DFT results

[HSE06 on r²SCAN geometries] W-substituted rutile GeO₂ (P42/mnm) ([W] = 1.5×10²¹ cm⁻³, 4.17% of Ge sites), periodic array of neutral dopants, at the undoped r2SCAN lattice, site symmetry mmm, no spin-orbit coupling (remark: not checked against measurements; another form is close in energy, and other methods may prefer it): calculated centre of the lowest majority-spin W d defect level in the gap relative to the valence-band edge = 1.98 eV, calculated bottom of the lowest majority-spin W d level in the gap (above the valence band edge) = 1.98 eV, calculated top of the lowest majority-spin tungsten d state in the gap, referenced to the valence band top = 1.98 eV, filling of the lowest majority-spin W d level in the forbidden gap = 100 %, share on W of the lowest majority-spin W d level in the gap = 78 %